Computed values

## Cd2SeTe (R3m), Se-site Bi (Bi_Se), 1 out of 7
DFT (r2SCAN) results
theoretical widest gap near the Fermi level: 0.322 eV
theoretical gap between filled and empty levels: 0.074 eV